| crystal | symmetry | case | experiment | method | computed max. energy gap near EF [eV] | computed HOMO-LUMO gap [eV] |
|---|---|---|---|---|---|---|
| Pt3Cs6CP5 | P1 | middle dopant pair | - | EV93 | 0.802 | 0.802 |
| rock-salt CaO | Fm-3m | Sc substituting for Ca, 12.5% Sc | undoped CaO (Fm-3m): band gap 6.9 eV (direct, from optical data) | HSE06 | 4.747 | 0.000 |